Calculated properties

Formula  Symmetry  System  Functional  Result
Te3SeO8  P-1  -  r2SCAN+rVV10  exfoliation energy 27.3 meV Å⁻²; exfoliation energy 36 meV per atom; monolayer IP 6.37 eV
CrHf<sub>3</sub>Se<sub>8</sub>  R-3m  -  r2SCAN+rVV10  exfoliation energy 17.6 meV Å⁻²; exfoliation energy 69 meV per atom; exfoliation energy from a more stable stacking 20.0 meV Å⁻²; Fermi-level DOS of the isolated layer 0.22 per eV per atom; monolayer WF 6.20 eV
La<sub>4</sub>N<sub>3</sub>  R-3m  -  r2SCAN+rVV10  exfoliation energy 95.4 meV Å⁻²; exfoliation energy 164 meV per atom; Fermi-level DOS of the isolated layer 0.75 per eV per atom; monolayer WF 3.82 eV; layer thickness between outermost atomic planes 8.81 Å
TaNi<sub>2</sub>TeSe  Pnma  -  r2SCAN+rVV10  exfoliation energy 23.1 meV Å⁻²; exfoliation energy 52 meV per atom; exfoliation energy from a more stable stacking 23.4 meV Å⁻²; Fermi-level DOS of the isolated layer 0.48 per eV per atom; monolayer WF 4.66 eV
Y<sub>4</sub>P<sub>3</sub>  R-3m  -  r2SCAN+rVV10  exfoliation energy 111.7 meV Å⁻²; exfoliation energy 220 meV per atom; Fermi-level DOS of the isolated layer 0.25 per eV per atom; monolayer WF 3.41 eV; single-layer total magnetization 2.07 μB per formula unit
VS<sub>2</sub>  P-3m1  -  r2SCAN+rVV10  exfoliation energy 23.5 meV Å⁻²; exfoliation energy 72 meV per atom; monolayer IP 5.73 eV; electron affinity of an isolated layer 5.63 eV
LiPdCl<sub>4</sub>  P-1  -  r2SCAN+rVV10  exfoliation energy 14.0 meV Å⁻²; exfoliation energy 52 meV per atom; monolayer IP 7.28 eV; electron affinity of an isolated layer 6.38 eV
Ca<sub>2</sub>Br<sub>3</sub>Cl  P-3m1  -  r2SCAN+rVV10  exfoliation energy 9.5 meV Å⁻²; exfoliation energy 48 meV per atom; exfoliation energy from a more stable stacking 9.7 meV Å⁻²; monolayer IP 8.06 eV; electron affinity of an isolated layer 2.41 eV
Al(SH)S  Cmc2<sub>1</sub>  -  r2SCAN+rVV10  exfoliation energy 13.0 meV Å⁻²; exfoliation energy 27 meV per atom; exfoliation energy from a more stable stacking 18.7 meV Å⁻²; monolayer IP 5.64 eV; electron affinity of an isolated layer 3.25 eV
InBr<sub>2</sub>F  Immm  -  r2SCAN+rVV10  exfoliation energy 12.6 meV Å⁻²; exfoliation energy 51 meV per atom; monolayer IP 7.60 eV; electron affinity of an isolated layer 4.15 eV; layer thickness between outermost atomic planes 3.73 Å
SbSiTe3  R-3  -  r2SCAN+rVV10  exfoliation energy 16.9 meV Å⁻²; exfoliation energy 76 meV per atom; monolayer IP 5.12 eV
CdMn<sub>2</sub>I<sub>6</sub>  C2/m  -  r2SCAN+U+rVV10  exfoliation energy 11.0 meV Å⁻²; exfoliation energy 38 meV per atom; exfoliation energy from a more stable stacking 13.3 meV Å⁻²
Pd<sub>2</sub>TiTe<sub>3</sub>  P2<sub>1</sub>/m  -  r2SCAN+rVV10  exfoliation energy 26.9 meV Å⁻²; exfoliation energy 98 meV per atom; Fermi-level DOS of the isolated layer 0.87 per eV per atom; monolayer WF 5.12 eV; layer thickness between outermost atomic planes 4.00 Å
Ta<sub>3</sub>NbSe<sub>2</sub>  P4mm  -  r2SCAN+rVV10  exfoliation energy 34.7 meV Å⁻²; exfoliation energy 66 meV per atom; Fermi-level DOS of the isolated layer 0.68 per eV per atom; vacuum level shift ΔE<sub>vac</sub> across the layer 0.11 eV; layer thickness between outermost atomic planes 7.20 Å
CdGe<sub>2</sub>Br<sub>6</sub>  C2/m  -  r2SCAN+rVV10  exfoliation energy 12.5 meV Å⁻²; exfoliation energy 57 meV per atom; monolayer IP 6.66 eV; electron affinity of an isolated layer 3.70 eV
ZrSeS  Pmn2<sub>1</sub>  -  r2SCAN+rVV10  exfoliation energy 16.9 meV Å⁻²; exfoliation energy 68 meV per atom; monolayer IP 6.27 eV; electron affinity of an isolated layer 5.21 eV
HfTe<sub>5</sub>  Cm  -  r2SCAN+rVV10  exfoliation energy 18.1 meV Å⁻²; exfoliation energy 83 meV per atom; vacuum level shift ΔE<sub>vac</sub> across the layer 0.02 eV
NiSeO<sub>3</sub>  C2/m  -  r2SCAN+U+rVV10  exfoliation energy 22.4 meV Å⁻²; exfoliation energy 51 meV per atom; monolayer IP 5.82 eV; electron affinity of an isolated layer 2.37 eV; layer thickness between outermost atomic planes 3.89 Å
Ac<sub>2</sub>GeI<sub>2</sub>  R-3m  -  r2SCAN+rVV10  exfoliation energy 11.5 meV Å⁻²; exfoliation energy 43 meV per atom; monolayer IP 4.94 eV; electron affinity of an isolated layer 4.24 eV
TaBS  R-3m  -  r2SCAN+rVV10  exfoliation energy 25.2 meV Å⁻²; exfoliation energy 37 meV per atom; Fermi-level DOS of the isolated layer 0.15 per eV per atom; monolayer WF 5.52 eV; layer thickness between outermost atomic planes 6.39 Å
MnTeS<sub>4</sub>  P2/m  -  r2SCAN+rVV10  exfoliation energy 18.6 meV Å⁻²; exfoliation energy 70 meV per atom; monolayer IP 5.45 eV
Na2Sn(OH)6  R-3  -  r2SCAN+rVV10  exfoliation energy 30.6 meV Å⁻²; exfoliation energy 61 meV per atom; E<sub>exf</sub> (unrelaxed layer) 39.6 meV Å⁻²
GaAlTeS  P3m1  -  r2SCAN+rVV10  exfoliation energy 14.2 meV Å⁻²; exfoliation energy 45 meV per atom; exfoliation energy from a more stable stacking 15.3 meV Å⁻²
CuC<sub>6</sub>O<sub>4</sub>N<sub>8</sub>H<sub>4</sub>  P-1  -  r2SCAN+rVV10  exfoliation energy 29.9 meV Å⁻²; exfoliation energy 54 meV per atom; monolayer IP 7.47 eV; electron affinity of an isolated layer 5.92 eV; layer thickness between outermost atomic planes 5.94 Å
Nb2Te6I  P21/c  -  r2SCAN+rVV10  exfoliation energy 20.1 meV Å⁻²; exfoliation energy 93 meV per atom; monolayer IP 5.00 eV
YTeCl  Pmmn  -  r2SCAN+rVV10  exfoliation energy 11.3 meV Å⁻²; exfoliation energy 47 meV per atom; exfoliation energy from a more stable stacking 12.0 meV Å⁻²
NpHAt2  R3m  -  r2SCAN+rVV10  exfoliation energy 16.8 meV Å⁻²; exfoliation energy 63 meV per atom; vacuum level shift ΔE<sub>vac</sub> across the layer 0.27 eV; layer thickness between outermost atomic planes 4.52 Å
NbTe<sub>2</sub>  P6<sub>3</sub>/mmc  layer: kind 2 of 2  r2SCAN+rVV10  exfoliation energy 23.6 meV Å⁻²; exfoliation energy 94 meV per atom; monolayer IP 5.18 eV
GaBi  P4/nmm  -  r2SCAN+rVV10  exfoliation energy 31.6 meV Å⁻²; exfoliation energy 83 meV per atom; Fermi-level DOS of the isolated layer 0.32 per eV per atom; monolayer WF 3.91 eV; layer thickness between outermost atomic planes 6.74 Å
CrAmO<sub>6</sub>  C2  -  r2SCAN+rVV10  exfoliation energy 17.8 meV Å⁻²; exfoliation energy 57 meV per atom; exfoliation energy from a more stable stacking 19.1 meV Å⁻²; monolayer IP 8.18 eV
Sr2Bi2S5  P-3m1  -  r2SCAN+rVV10  exfoliation energy 17.0 meV Å⁻²; exfoliation energy 28 meV per atom; monolayer IP 6.91 eV
CuTe  Pmmn  -  r2SCAN+rVV10  exfoliation energy 21.2 meV Å⁻²; exfoliation energy 68 meV per atom; Fermi-level DOS of the isolated layer 0.31 per eV per atom; monolayer WF 4.66 eV; layer thickness between outermost atomic planes 3.82 Å